Simulation summary

Crystal; System; Method; Remark; (+4/+2) transition level above the valence band [eV]; (+4/+2) transition level below the conduction band [eV]; (+2/0) transition level above the valence band [eV]; (+2/0) transition level below the conduction band [eV]
monoclinic hafnium dioxide; Si at an interstitial site; DD-RSH-CAM; "a lower state may be missing; this method missed its lab check"; 4.06; 2.72; 5.47; 1.32